Computed values

HSE06 run on HoAgRb₂F₆ (I4/m, #87) finished: maximum spin magnetic moment on a single atom = 3.928 μB
mBEEF run on Rb2MnFeC6N6 (Fm-3m) finished: maximum spin magnetic moment on a single atom = 4.532 μB
r²SCAN-L run on RhFeBaO₆ (P312, #149) (remark: doubtful) finished: maximum spin magnetic moment on a single atom = 2.055 μB
PBEsol run on Mo₂CuZnO₈ (P1̄, #2), at p = 16 GPa finished: maximum spin magnetic moment on a single atom = 0.355 μB
r²SCAN run on In2MnHf2S6 (C2/m) finished: maximum spin magnetic moment on a single atom = 4.318 μB
PBEsol run on perovskite NiKF₃ (Pm3̄m, #221), +0.75% isotropic strain within the (001) plane finished: maximum spin magnetic moment on a single atom = 1.505 μB, strain energy Es = 0.508 meV atom⁻¹, average in-plane stress (σxx + σyy)/2 (tensile > 0) = 1.357 GPa; vs experiment: unstrained NiKF3 (cubic, Pm-3m): ordered moment 2.2 μB (for Ni, 4.2 K)
HSEsol run on MnFeS2 (P-4m2) (remark: doubtful) finished: maximum spin magnetic moment on a single atom = 3.880 μB
PBEsol run on Al₂Ti₅V (R3̄m, #166) (remark: doubtful: a reported test of magnetic order or of stability may not show what is said of it) finished: maximum spin magnetic moment on a single atom = 1.079 μB
rVV10 run on C₄H₁₂CuN₂O₄ (P2₁/c, #14), at p = 0.5 GPa finished: maximum spin magnetic moment on a single atom = 0.583 μB
PBEsol+SOC run on NiBaO₂ (P3₁21, #152) finished: maximum spin magnetic moment on a single atom = 1.417 μB, largest magnitude of the atomic orbital moment μL = 0.127 μB
HSEsol run on CrPbF₆ (I4/m, #87) finished: maximum spin magnetic moment on a single atom = 1.751 μB
LDA run on VMoW₂Te₈ (P3m1, #156) finished: maximum spin magnetic moment on a single atom = 0.702 μB
rMS-RPBEl run on InMnVF6 (P312), -2.4% uniaxial strain along [11-20] finished: maximum spin magnetic moment on a single atom = 4.614 μB
LDA run on CrFCl₂ (Immm, #71) finished: maximum spin magnetic moment on a single atom = 2.692 μB, magnetocrystalline anisotropy energy (positive for an easy axis) = 0.017 meV atom⁻¹, K_MCA (> 0 for an easy axis) = 0.148 MJ/m³, mL (most magnetic element) = -0.045 μB
HSEsol run on Co3N (P6322), +0.8% biaxial strain in the (10-10) plane finished: maximum spin magnetic moment on a single atom = 1.472 μB
r²SCAN run on ZnFeSr₂O₆ (Fm3̄m, #225) (remark: doubtful: two programs disagree under PBEsol) finished: maximum spin magnetic moment on a single atom = 2.498 μB
r²SCAN run on Ru2Ir9Co (P4/mmm), -0.5% biaxial strain in the (100) plane (remark: doubtful) finished: maximum spin magnetic moment on a single atom = 1.890 μB
sX-LDA run on VMoHfS₆ (P312, #149) finished: maximum spin magnetic moment on a single atom = 1.961 μB
PBEsol+SOC run on K2NiF4-type MnK₂F₄ finished: maximum spin magnetic moment on a single atom = 4.543 μB, largest magnitude of the atomic orbital moment μL = 0.000 μB; vs experiment: ordered moment 4.54 μB (K2NiF4 type, single crystal, for Mn, 4.2 K, neutron scattering)
HSE06 run on Rb2MoWCl12 (R-3m), +4.5% biaxial strain in the (0001) plane finished: maximum spin magnetic moment on a single atom = 0.875 μB
PBEsol+U run on CmO2 (Fm-3m), -1.5% biaxial strain in the (111) plane, other dimensions held finished: maximum spin magnetic moment on a single atom = 6.409 μB
v2-sregTM run on Fe₃Ni₄Co (I4/mmm, #139), in the CoPt₄Fe₃ lattice finished: maximum spin magnetic moment on a single atom = 3.084 μB
r²SCAN+SOC run on FeNaCs₂F₆ (Fm3̄m, #225) finished: maximum spin magnetic moment on a single atom = 4.261 μB, largest magnitude of the atomic orbital moment μL = 0.011 μB
r²SCAN run on Mn₃CdSe₂Te₂ (R3m, #160) (remark: not the ground state) finished: maximum spin magnetic moment on a single atom = 4.462 μB